First-principles data

## O vacancy near the SiO2 interface on the polar faces of 4H-SiC (model 3), interface 2, 4H-SiC C face (C face = (000-1)) against amorphous SiO2, 4.4 Å into the SiO2, site bonded to 2 Si, EF = EV(4H-SiC), O2 gas-phase molecules
HSE06 results
remark: one site in one model; not checked against measurements
ΔEf, charge state +2: 6.14 eV
ΔEf, charge state +1: 6.72 eV
ΔEf, charge state 0: 5.24 eV